C40 VSi2 in P6222 (+2.4% uniaxial strain along [11-20], other dimensions held) was studied in DFT-PBEsol, where its wavenumber of the lowest-lying optical phonon at the Brillouin zone centre (negative if imaginary) equals 155.2 1/cm.
IrSF in P3m1 (at 2 GPa) was studied in PBEsol+D3(BJ)-ATM+SOC, where its wavenumber of the lowest-lying optical phonon at the Brillouin zone centre (negative if imaginary) equals 245.2 1/cm.
YIn₃Sb₂Te₆ in Cm was studied in DFT-HSE06, where its wavenumber of the lowest-lying optical phonon at the Brillouin zone centre (negative if imaginary) equals 39.84 1/cm.
Within MACE-MPA-0 (machine-learned potential), Ag₃Pt₂Y in Imm2 is found to have a wavenumber of the lowest-lying optical phonon at the Brillouin zone centre (negative if imaginary) of 31.18 1/cm.
InAlSb2 in R3m (+1.6% uniaxial strain along [11-20]) was studied in DFT-r2SCAN, where its wavenumber of the lowest-lying optical phonon at the Brillouin zone centre (negative if imaginary) equals 30.85 1/cm.
Within DFT-PBEsol, Na₆OTe₂ in P3̄m1 (remark: doubtful: two programs disagree under PBEsol) is found to have a wavenumber of the lowest-lying optical phonon at the Brillouin zone centre (negative if imaginary) of 40.10 1/cm.
Within AM05, ZrTe in P-6m2 is found to have a wavenumber of the lowest-lying optical phonon at the Brillouin zone centre (negative if imaginary) of 208.1 1/cm.
Within HISS, AgZnSrBa in F4̄3m is found to have a wavenumber of the lowest-lying optical phonon at the Brillouin zone centre (negative if imaginary) of 50.05 1/cm.
Ag₄PtCu in C2/m was studied in HISS, where its wavenumber of the lowest-lying optical phonon at the Brillouin zone centre (negative if imaginary) equals 65.18 1/cm.
Au₂Pt in C2/m (+1.2% uniaxial strain along [100]) was studied in EAM (force field), where its wavenumber of the lowest-lying optical phonon at the Brillouin zone centre (negative if imaginary) equals 67.32 1/cm.
Zn₃BeS₄ in P4̄3m was studied in r2SCAN+D3(BJ)-ATM, where its wavenumber of the lowest-lying optical phonon at the Brillouin zone centre (negative if imaginary) equals 96.68 1/cm, its ε_∞ (isotropic average) equals 5.330, its long-wavelength index of refraction (isotropic average) equals 2.309 and its birefringence n_∥ − n_⊥ relative to the optic axis equals 0.000.
Ba2TlTaO6 in Fm-3m (-0.8% uniaxial strain along [001]) was studied in PET-OMat-S (machine-learned potential), where its wavenumber of the lowest-lying optical phonon at the Brillouin zone centre (negative if imaginary) equals -94.43 1/cm.